| formula | space group | system | functional | result |
|---|---|---|---|---|
| zirconium titanium nitride ZrTiN2 | P-6m2, #187 | - | PBE | cell volume per atom 10.9 Å^3/atom |
| tantalum niobium nitride Ta2NbN3 | Imm2, #44 | uniaxial strain ε = -0.75% along [010] | PBEsol | longest N–neighbour distance in the first coordination sphere 2.220 angstrom; average lateral strain 0.138 % |